Computed values

An In atom (bonded to 6 O; 3.83 Å from the defect) at interstitial H (charge +1; as a hydroxyl; nearest metals Ga at 2.5 Å, Ga at 2.6 Å, Zn at 2.6 Å, In at 2.7 Å and Ga at 2.9 Å) in low-density non-crystalline InGaZnO4 (mass density 5.24 g/cm³) was studied in r²SCAN (remark: such values missed their lab check, which had only other elements; a learned potential made the glass), where its quadrupole coupling constant C_Q of ¹¹⁵In equals 246 MHz and its η (EFG) equals 0.38.